First-principles data

OsSbSe in P21/c, no. 14, I-for-Se substitution (I_Se)
functional: r2SCAN with HSE06 band edges
emission width at 300 K (hole capture at charge 0): 0.27 eV

Pt2YB2C (112) surface in I4/mmm, no. 139, outermost layer B, subsurface YPt2C
functional: DFT-r2SCAN
outer atoms move out from slab middle (B): -0.20 Å

double perovskite YSr2SbO6 (010) surface, outermost layer O, subsurface O and SrO
functional: DFT-r2SCAN
filled surface states above valence top: 0.74 eV
empty surface states below conduction bottom: 1.22 eV
tensile surface stress averaged over directions: 0.7 N/m

Al8ZrC7 in R-3m, no. 166, isolated Cu solute atom
functional: DFT-r2SCAN
remark: it replaces Al
heat of solution at saturation: 2.68 eV
change of volume: -0.3 Å³ per solute atom